{"compound": "Al1 Cu1 Ru2", "space_group": "Pmmm", "system": "on the lattice of Pt2CuAl", "method": "r2SCAN meta-GGA", "average DOS within approximately ±0.2 eV of the Fermi level [states/eV per atom]": 1.387, "mean carrier speed at the Fermi energy [10⁵ m/s]": 3.045, "free-carrier plasma energy averaged over all directions [eV]": 6.011, "product of resistivity and electron mean free path, averaged over directions [10⁻¹⁶ Ω m²]": 5.504}